DFT results

bare Cu(111) surface, ordered monolayer of the phosphonic acid C4H11O3P (R-PO(OH)2 → RPO3* + H2, R = butyl), 5.21 molecules per nm², 2 per cell by rev-vdW-DF2 (remark: this kind of calculation missed its lab check; such tilts were far too large; the molecules pull a cation off the surface, and may etch it) => mean tilt angle θ of the tails relative to the surface normal 28.5 deg